Calculated properties

gas-phase dissociative electron attachment e⁻ + c-Si5H10 → H9Si5 (SMILES [SiH]1[SiH2][SiH2][SiH2][SiH2]1) + H⁻, parent molecule: cyclopentasilane / ωB97M-V//ωB97X-D3(BJ) (remark: not checked against measurements) / reaction threshold energy from thermochemistry at 0 K 2.90 eV
the gas-phase ion-pair formation e⁻ + AlCl2(OH) → AlCl2⁺ + OH⁻ + e⁻ / ωB97M-V//ωB97X-D3(BJ) (remark: not checked against measurements) / reaction threshold energy from thermochemistry at 0 K 11.48 eV